Q: What does r2SCAN+rVV10//PBE0-D3(BJ) give for the gas-phase reaction Rh(acac)(cod) → Rh(cyclo[CH2CH2CHCHCH2CHCHCH])(acac) + H (acac: acetylacetonate, cod: 1,5-cyclooctadiene) (remark: not checked against measurements)?
A: The reaction enthalpy at 298 K is 350.7 kJ/mol.

Q: What does LDA on r2SCAN+rVV10 geometries give for a substrate-free ZrO<sub>2</sub> film with a thickness of 2 cation layers, cut parallel to the (001) plane of the polar Pca21 crystal (polar axis c, bare, faces named by its polarization as cut) (remark: not checked against measurements)?
A: The bulk energy of the parent phase with respect to monoclinic P21/c bulk is 40.1 meV per cation.

Task: estimate the r2SCAN result for a defect pair of Li incorporated on the Ga sublattice and N incorporated on the O sublattice (Li<sub>Ga</sub>–N<sub>O</sub>) in monoclinic Ga<sub>2</sub>O<sub>3</sub> (in its lowest form at each charge) (remark: its two charges lie on unlike sites or axes; not checked against measurements).
Answer: E(+2/+1) - E<sub>VBM</sub> 1.02 eV, pressure coefficient of ε(+2/+1) − E<sub>V</sub> 10 meV/GPa and pressure coefficient of the energy separation from the (+2/+1) level up to the CBM 35 meV/GPa

Q: What does r2SCAN+rVV10 give for tetragonal (P42/nmc) HfO2 with Pr on 12.5% of the cation sites and compensating vacancies on 3.12% of the O sites (stress-free, one quasi-random Hf28Pr4O62 cell) (remark: the tetragonal cell is distorted, and is tetragonal only on average; the cell is held, and may deform if free)?
A: The Z*(Pr), mean is 4.17 e, the Z*(Hf), mean is 5.22 e and the Z*(O), mean is -2.63 e.

Task: estimate the r2SCAN result for interstitial H at the coincidence interface of Si-terminated NiSi2(111) with Ti-terminated TiN(111) (most stable interstitial site, one solute atom per 0.88 nm², matched at 7:12 surface cells, rotated by 10.9°, TiN strained by -2.8% and -2.8%) (remark: not checked against measurements; an idealized interface, with no sites tried inside the TiN).
Answer: segregation energy relative to an interstitial site in bulk NiSi<sub>2</sub> (negative = favourable) -2.06 eV

Task: estimate the r2SCAN result for an O atom (bonded to 1 In, 1 Ga and 1 Zn; 3.94 Å from the defect) at interstitial H (charge +1; as a hydroxyl; nearest metals Ga at 2.4 Å, Ga at 2.5 Å, In at 2.5 Å, In at 2.6 Å and Zn at 3.3 Å) in amorphous InGaZnO<sub>4</sub> (a-InGaZnO<sub>4</sub>) (remark: such values missed their lab check; a learned potential made the glass).
Answer: C_Q (e²qQ/h) of ¹⁷O 3.42 MHz and asymmetry parameter of the nuclear quadrupole interaction 0.84

Task: estimate the r2SCAN-D4/SMD//B3LYP-D4 result for the aqueous cleavage of the Si-Ge bond of Si(OSiH3)2(GeH3)-GeH3 (a cluster model of SiGe under its native oxide) by F⁻ (3 further explicit waters, etchant at 1 mol/L, associative path) (remark: this method missed its lab check; rough, as its top isn't a saddle; ωB97M-V's barriers for Ge and SiGe are far above those from measured etch rates).
Answer: effective activation Gibbs energy at 25 °C (maximum rise above the lowest preceding minimum, reactants included) 40.5 kJ/mol and base-10 logarithm of the per-bond Eyring rate in s⁻¹ at 25 °C and an etchant concentration of 1 mol L⁻¹ 5.7

Q: What does PBE0-D3(BJ) give for the gas-phase reaction Pt(C2H4)(CO)3 → Pt(CO)3 + C2H4?
A: The r(Pt-C), leaving ligand, reactant geometry is 2.317 Å, the Σ(Wiberg-Mayer bond orders) to the leaving ligand is 0.54, the Bader charge of the leaving ligand in the reactant is 0.05 e and the D<sub>e</sub> to unrelaxed fragments is 119 kJ/mol.

Q: What does PBE0-D3(BJ) give for the gas-phase reaction SeHEt → Se + C2H6 (remark: not checked against measurements)?
A: The reaction enthalpy at 298 K is 160.3 kJ/mol and the entropy of reaction at 298 K and 1 bar is 100 J/(mol K).

Task: estimate the PBE0-D3(BJ)//ωB97X-D3(BJ) result for gaseous WCl5(OH) (name: pentachloro(hydroxo)tungsten) (remark: not checked against measurements).
Answer: vertical IE 10.73 eV, IE_ad 9.79 eV, electron affinity at the fixed neutral geometry 3.58 eV, EA_adiab 3.82 eV and vertical detachment energy of the anion 4.02 eV

Task: estimate the HSE06 + transition-state theory with a kT/h prefactor result for an N vacancy near the interface of Si<sub>3</sub>N<sub>4</sub> on polar Al<sub>0.25</sub>Ga<sub>0.75</sub>N surfaces (5.9 Å into the Al0.25Ga0.75N from interface 2, the N face, (000-1), of Al0.25Ga0.75N against Si3N4, total charge +2, reaction: H in the N vacancy → the vacancy + H on a nearby anion) (remark: one path at one site in one model; not checked against measurements).
Answer: log10 of the ZPE-corrected forward rate constant in s⁻¹ at 125 °C -15.8, log10 of the ZPE-corrected forward rate constant in s⁻¹ at 400 °C -3.8, log10 k_−1 (k_−1 in s⁻¹, reverse step, ZPE-corrected) at 125 °C -9.8 and log10 k_−1 (k_−1 in s⁻¹, reverse step, ZPE-corrected) at 400 °C -0.3

Q: What does ωB97M-V//ωB97X-D3(BJ) give for the gas-phase ion-pair formation e⁻ + SnCl3(OtBu) → SnCl3⁻ + OtBu⁺ (rearranged) + e⁻ (remark: not checked against measurements)?
A: The thermodynamic threshold energy at 0 K is 4.93 eV.